Within LDA, LiAlTaP3 [Ama2] is found to have a DOS within ~0.4 eV of E_F of 0.301 states/eV per atom.
ZrTiSn2Te8 [P2/m] (+1.6% biaxial strain in the (100) plane) was studied in r2SCAN+rVV10, where its DOS within ~0.4 eV of E_F equals 0.473 states/eV per atom.